Simulation summary

With r²SCAN-D4//ωB97X-D3(BJ), we obtain for the gas-phase dissociative electron attachment e⁻ + CrO2Br → CrO2⁻ + Br (remark: not checked against measurements) a thermochemical threshold at 0 K of 0.98 eV.
With DFT (r2SCAN), we obtain for Al [Fm-3m] (in shear on (001) along [110], other stresses relaxed) (remark: past the first instability in r2SCAN) a stored elastic energy under 21% shear deformation of 89.0 meV per atom, a stored elastic energy under 22.5% shear deformation of 99.1 meV per atom, a stored elastic energy under 24.5% shear deformation of 113.2 meV per atom and a stored elastic energy under 28% shear deformation of 136.6 meV per atom.
With DFT (PBEsol), we obtain for a random distribution of nickel vacancies in NiSi<sub>2</sub> [Fm-3m] (5.8 defects per 100 lattice sites, i.e. 17% of the Ni sublattice) an rms displacement u<sub>rms</sub> of atoms from their lattice sites of 0.10 angstrom and a largest principal strain against the perfect crystal at equal volume (in any cell, uncertain by up to 2 points) of 0.4 %.
Calculations on an In atom (bonded to 6 O at 2.03 to 2.53 Å) in a-InGaZnO (In:Ga:Zn = 4:2:3) (pristine, quenched model 4) with HSE06 on r²SCAN geometries (remark: such values missed their lab check, which had only other elements; a learned potential made the glass) yield a C_Q(¹¹⁵In) of -324 MHz.
With r²SCAN+rVV10, we obtain for a free-standing ZrO<sub>2</sub> slab (parent phase: polar orthorhombic Pca21, orientation: (101), cation layers: 8) (1 HCl added per 37 Å² cell on each of the two surfaces, polar c axis, (+) and (−) faces those of the as-cut slab) (remark: not checked against measurements; the film left that phase as it relaxed, and what it became depends on the search) a half the slab's total excess 2D stress along the 5.06 Å lattice vector (tensile positive) of -2.49 N/m, an excess in-plane normal force per unit width per face perpendicular to the 5.06 Å cell edge (positive in tension) of 0.64 N/m and an abs. excess shear stress (per face, along the 5.06 Å cell axis) of 0.23 N/m.
Calculations on the reaction N-H* + HfCl4 → N-HfCl3* + HCl at a full inhibitor layer of acetylacetone (enol) (bound by Hacac + NH2* → C5H7O2* + NH3; 3.4 per nm²), less one molecule per cell, on a-Si<sub>3</sub>N<sub>4</sub> with 4.3 NH<sub>2</sub>/nm² and 4.3 NH/nm² (surface cell area 1.16 nm², p = 10 Pa) with transition-state theory on rev-vdW-DF2//r²SCAN+rVV10 (remark: not checked against measurements; from a constrained structure, not a true saddle; its edge-sharing tetrahedra may be unusually reactive; one patch of a glass that a learned potential made; the slab has a lower form; with estimated vibrations) yield an Arrhenius activation energy E<sub>a</sub> with the adsorbed state as initial state, T = 250 °C of 1.39 eV, a log10 of the surface reaction rate constant relative to the adsorbed state, k in s⁻¹, T = 250 °C of -0.3 and a log10 γ (γ = reaction probability per collision) at 250 °C of -9.3.
Calculations on a Hf atom (bonded to 4 Cl, and to 2 O of the surface) of intact adsorbed HfCl4 on α-quartz SiO<sub>2</sub>(0001) surface at a geminal hydroxyl coverage of 9.7 nm⁻² (0.70 nm⁻² coverage) with r²SCAN on r²SCAN+rVV10 geometries yield a Hf Bader charge (ground state) of 2.45 e, a Hf Bader charge (core-hole state, incl. hole charge) of 2.48 e and a Bader electron gain ΔN of the adsorbate in response to core ionization (overestimates the transferred charge) of 0.17.
With DFT (PBEsol), we obtain for diffusion of the Al vacancy along the Σ5 (310)[001] symmetric tilt grain boundary in CsCl-type RhAl (remark: not checked against measurements) a defect segregation energy, E<sub>seg</sub>, from the RhAl bulk to the boundary (negative for attraction) of -0.24 eV.
With hybrid DFT (HSE06), we obtain for O-vacancy defect near the interface of an amorphous SiO<sub>2</sub> film on amorphous InGaZnO<sub>4</sub> (model #2) (at a depth of 1.2 Å in amorphous InGaZnO<sub>4</sub> from interface 1) (remark: one site in one model; a metastable level; the glass itself may hold the carrier; this method missed its lab check) a (+1/0) charge transition level above the VBM of amorphous InGaZnO<sub>4</sub> of 2.13 eV.
Calculations on the reaction Mo((CH3)3CN)2(N(CH3)2)2* → Mo((CH3)3CN)2(CH3NCH2)(N(CH3)2)* + H* on Mo(110) precovered with 2.3 (CH3)3CN per nm² (supercell area of 1.75 nm²) with harmonic transition-state theory on RPBE//rev-vdW-DF2 (remark: may be too fast, as any rise to the separated fragments isn't counted) yield a log10 of the probability of reaction per impinging gas molecule at 300 °C, provided the layer does not block it of -52.0.
Calculations on removal of one neutral fluorine atom from gaseous TeO<sub>2</sub>F<sub>2</sub>⁻ to leave TeO<sub>2</sub>F⁻ with ωB97M-V//ωB97X-D3(BJ) (remark: not checked against measurements) yield a fragmentation energy at 0 K of 2.39 eV.
With r²SCAN+rVV10//rev-vdW-DF2, we obtain for the reaction Mo(cyclo[CCHCHCHCHCH])* → Mo* + cyclo[CCHCHCHCHCH]* on Si-terminated hexagonal MoSi2(10-11) (remark: this method puts whole depositions too far uphill) a ΔE<sub>rxn</sub> (species adsorbed separately) of 1.69 eV.